Simulation summary

Compound & Symmetry & System & Functional & Remark & Result \\
\hline
HfPd5Al & P4/mmm & Cd substituting for Pd (12-fold site), 1 in 20 & DFT (r2SCAN) & - & energy of substitution 1.00 eV \\
ZnGa2Se4 & Fd-3m & - & DFT (r2SCAN) & - & isotropic aggregate V$_{P}$ 4.500 km s⁻¹; v$_{t}$ (polycrystal) 2.328 km s⁻¹; Debye temperature from elastic constants 277.8 K \\
In$_{3}$Hg$_{2}$Li$_{3}$SeS$_{7}$ & P1 & - & DFT-PBEsol & - & E$_{f}$ -0.75 eV per atom \\
AgRa2ReS5O & I4mm & - & SCAN & doubtful: it includes the strain energy of another functional's geometry & energy of mixing ΔE$_{mix}$ (reference states: AgRa$_{2}$ReO$_{6}$ and AgRa$_{2}$ReS$_{6}$, both in space group Fm$\bar{3}$m) -15.80 meV/atom \\
rocksalt GaN & Fm$\bar{3}$m & vanadium atom occupying a Ga lattice site, 1 in 16 & DFT (r2SCAN) & doubtful: the run may have ended in a false, metastable or unconverged electronic or spin state & theoretical energy gap between occupied and unoccupied states 0.000 eV \\
FeNi & - & slab model of the (110) surface, about 10 Å thick ({110} on the underlying cubic axes) & vdW-DF-cx & - & net spin moment 1.67 μ_B/atom \\
VTi$_{2}$O$_{6}$(100) & Pnnm & 9.3 Å film & DFT-PBEsol & - & γ$_{surf}$ 0.80 J m⁻² \\
Bi$_{2}$Sn$_{2}$Au$_{3}$(110) & C2/m & 4.0 Å film & r2SCAN+SOC & - & work function φ 4.28 eV \\